compound & theory & remark & migration barrier of the Ge_Cu–V_Cu complex [eV] \\
\hline
volume diffusion of Ge in fcc Cu & PBEsol & the same calculation in r2SCAN missed its lab check & 0.82 \\